Computed values

CH3C(CH3)O adsorbed on Rh(111) | detailed balance with unit sticking on r2SCAN+rVV10//rev-vdW-DF2 (remark: the same calculation in rev-vdW-DF2 missed its lab check on binding energies; the slab's lower magnetic state isn't used) | log10(kd/s⁻¹) for desorption at 200 °C 5.9 | log10(kd/s⁻¹) for desorption at 300 °C 8.1 | log10(kd/s⁻¹) for desorption at 400 °C 9.6
system of two uncharged Si atoms in free space, lowest electronic state found, the interaction energy over the bare nuclei's repulsion | scalar-relativistic r2SCAN (remark: not checked against measurements) | φ(r = 0.4 Å) 0.136 | φ(r = 0.45 Å) 0.118 | φ(r = 0.5 Å) 0.0978 | φ(r = 0.6 Å) 0.0659 | φ(r = 0.7 Å) 0.0457 | φ(r = 0.8 Å) 0.0328
alpha-quartz SiO2 (P3221), C on O's site next to interstitial Cu, charge +1, spin 1, about C1 symmetry, nucleus: Si with 3 O at 1.61 to 1.62 Å and 1 C at 1.79 Å, 1.79 Å from the atom with the most spin | HSE06 hybrid DFT (remark: the ground state is unsure; the isotropic part lacks core polarization) | A_iso(²⁹Si) 21.6 MHz | b(²⁹Si) (A∥ = a + 2b) -1.16 MHz
Si(100)-(2×1), with one F on each dimer atom, etch step (*Si)SiF3 + F(g) → *Si• + SiF4(g) (F• breaking the last Si-Si back bond; once the site has reacted with 2 F2), 1.18 nm² cell | HSE06-D3(BJ)//r2SCAN+rVV10 (remark: not checked against measurements) | energy of reaction between the separated reactants and the separated products -4.24 eV
isolated neutral Mg–Xe atom pair, lowest electronic state found, classical scattering by the repulsive part of the potential, Xe striking Mg at rest, by laboratory energy | scalar-relativistic r2SCAN (remark: not checked against measurements) | nuclear stopping power per unit atomic number density at 640 eV 715 eV Å² | nuclear stopping power per unit atomic number density at 1921 eV 1210 eV Å² | nuclear stopping power per unit atomic number density at 6402 eV 2010 eV Å² | nuclear stopping power per unit atomic number density at 19206 eV 2810 eV Å²
non-crystalline In-Zn oxide of metal composition In:Zn = 1:2, O atom (bonded to 2 In and 2 Zn at 1.95 to 2.31 Å), defect-free, quenched sample 1 | r2SCAN with semicore states (remark: such values missed their lab check; a learned potential made the glass; the sign means little, as η is near 1) | oxygen-17 quadrupolar coupling C_Q 2.34 MHz
Al(CH3CH(CH2)CH3)2 adsorbed on Al-terminated Al3Ta(110) | rev-vdW-DF2 (remark: some starts fell apart, so it may be short-lived) | net adsorbate charge (Bader partitioning of the electron density) -0.13 e | Δφ on adsorption at 1.4 nm² per adsorbate -0.15 eV | highest unscaled harmonic adsorbate frequency ω_max 2993 cm^-1
non-crystalline InGaZnO4 formed by cooling at 3 kelvin per picosecond, O atom (of a hydroxyl; neighbours Ga at 1.84 Å (which has 4 O), Zn at 2.00 Å (5 O); H at 1.001 Å; 1.0 Å from the defect) at interstitial H (charge -1; as a hydroxyl; nearest metals Ga at 2.2 Å, In at 2.5 Å, Zn at 2.6 Å, Ga at 2.7 Å and Ga at 2.8 Å) | r2SCAN ΔSCF (remark: a learned potential made the glass; it may ionize in a larger cell; metals trap two of the electrons, and in HSE06 such forms are almost never as stable as charge +1; includes a lasting rearrangement of the glass; without the cell's charged background, about 0.2 eV higher per unit of positive charge) | core-electron binding energy shift ΔCEBE of O 1s from the O mean in the defect-free film 1.14 eV
the gas-phase dissociation HNEt2 → CH3CH2NHCH2 + CH3, parent molecule: diethylamine | PBE0-D3(BJ)//ωB97X-D3(BJ) (remark: not checked against measurements) | 0 K bond dissociation energy 3.35 eV
CoAl (Pm-3m, No. 221), freestanding 1.2-nm-thick (110)-oriented thin film, 6 atomic layers, with 8.9 N atoms/nm² adsorbed in an ordered layer on the top face | RPBE on rescaled PBEsol geometries | DOS(EF) normalised by the number of atoms in the conductor 0.494 states/(eV atom)
gas-phase EI fragmentation pathway NOI + e⁻ → NO + I⁺ + 2e⁻ | PBE0-D3(BJ)//ωB97X-D3(BJ) (remark: not checked against measurements) | thermodynamic energy threshold E_thr at 0 K 11.10 eV
SiMe3(OH) adsorbed on hydroxylated α-Al2O3(0001), with 15.3 bridging OH per nm², coverage 0.73 per nm², intact | rev-vdW-DF2//r2SCAN+rVV10 (remark: not checked against measurements) | ΔE_ads (negative means binding) -0.88 eV
gaseous SbO2Br⁺, doublet, cation of: bromodioxoantimony | ωB97X-D3(BJ) | shortest distance from the central antimony atom to a ligand oxygen atom 1.765 Å | center-to-ligand d_max(Sb–O) 1.919 Å | Sb–Br separation 2.352 Å | narrowest Br–Sb–O angle 103 deg | largest Br–Sb–O bond angle 134 deg | oxygen–antimony–oxygen angle 123 deg
initially clean m-HfO2(001) after O → 2 F exchange at 2.8 O/nm² (rearranged structure), 1.05 nm² cell | RPBE//r2SCAN+rVV10 | vacuum level shift relative to the unmodified surface, referenced to the electrostatic potential deep in the slab -0.02 eV
non-crystalline In-Zn oxide of metal composition In:Zn = 1:5, Zn atom (bonded to 4 O; 3.07 Å from the defect) at interstitial H (charge -1; as a hydroxyl; nearest metals Zn at 2.3 Å, Zn at 2.3 Å, Zn at 2.6 Å, Zn at 2.7 Å and Zn at 2.9 Å) | HSE06 on r2SCAN geometries (remark: such values missed their lab check; a learned potential made the glass; it may ionize in a larger cell; metals trap two of the electrons, and in HSE06 such forms are almost never as stable as charge +1) | C_Q (e²qQ/h) of ⁶⁷Zn 21.6 MHz
clean (110) surface of tungsten, (cyclopentadienyl)trimethoxohafnium adsorbed on a full inhibitor layer of aniline (bound by aniline → C6H6N* + ½ H2; 2.0 per nm²), 1.48 nm² cell | transition-state theory on rev-vdW-DF2//r2SCAN+rVV10 (remark: not checked against measurements; with estimated vibrations) | Arrhenius desorption activation energy of the intact molecule at 250 °C 0.80 eV | base-10 logarithm of the rate constant for desorption of the intact molecule in s⁻¹ at 150 °C 8.7 | base-10 logarithm of the rate constant for desorption of the intact molecule in s⁻¹ at 250 °C 10.6 | base-10 logarithm of the rate constant for desorption of the intact molecule in s⁻¹ at 350 °C 11.8